ordered GaP0.875As0.125 [R3], Ge substitutional on P (site 3 of 3), substitution level 1/14 by HSE06 hybrid DFT → calculated max. energy gap near E_F 0.234 eV, calculated energy gap between occupied and unoccupied states 0.000 eV
MgHfPt2Bi2 [Fdd2], Nb substitutional on Hf, substitution level 1/4 by PET-MAD-S 1.6 (machine-learned potential) → substitution energy 2.0 eV